Simulation summary

ScTeZr (No. 129)
functional: DFT (LDA)
N(E) within ~0.4 eV of EF: 0.747 states/eV per atom

Ge3Ti5 (No. 162), substitutional Ga impurity at the Ge site (Ga_Ge), 1 in 18
functional: vdW-DF3-opt1
N(E) within ~0.4 eV of EF: 0.771 states/eV per atom

AlCa6Mg5 (No. 12)
functional: DFT (PBEsol)
a: 9.524 angstrom
unit cell dimension b: 16.40 angstrom
unit-cell edge length c: 5.456 angstrom

O4TiV (No. 51), (110) face, 4.0 Å film
functional: hybrid DFT (HSE06)
remark: doubtful
electron affinity (EA): 4.21 eV

CuPt4 (No. 12), substitutional Cd impurity at the Cu site (Cd_Cu), 1 in 6
functional: DFT (PBEsol)
remark: doubtful: the average over energy may be far from the value at the Fermi level itself, and can even change the other way
N(E) within ~0.4 eV of EF: 1.085 states/eV per atom

wurtz-stannite Ag2CdS4Si, substitutional vanadium impurity at the Ag site, 1 in 8
functional: DFT (PBEsol)
total spin moment ms of the cell: 3.926 μ_B
max. atomic spin moment ms: 2.566 μ_B

La3PdGe3 (Imm2), neutral Pd vacancy, 35-atom cell
functional: DFT (r2SCAN)
N(E) within ~0.4 eV of EF: 0.693 states/eV per atom

AuCs2H5 (No. 107)
functional: SevenNet-l3i5 (machine-learned potential)
isotropic shear modulus μ (Hill approximation): 5.40 GPa
VRH Young's modulus: 13.80 GPa
elastic stiffness constant C11: 17.25 GPa
elastic stiffness constant C12: 6.83 GPa
elastic stiffness constant C13: 7.15 GPa
elastic stiffness constant C33: 16.82 GPa

Cd5S5TeZn (No. 156), neutral Cd-site vacancy (V_Cd) (site 5 of 5), 36-atom cell, from the pure elements
functional: DFT (r2SCAN)
E_f: 1.83 eV

Sr2PtNiO6 (R-3)
functional: DFT (PBEsol)
N(E) within ~0.4 eV of EF: 0.650 states/eV per atom

MgPd4Sn2Y (No. 166), (11-20) face, 11.5 Å film
functional: DFT (r2SCAN)
work function φ: 3.85 eV

BaCa2Sn (Cmcm), (001) surface, 13.5 Å film
functional: DFT (r2SCAN)
calculated band gap: 0.00 eV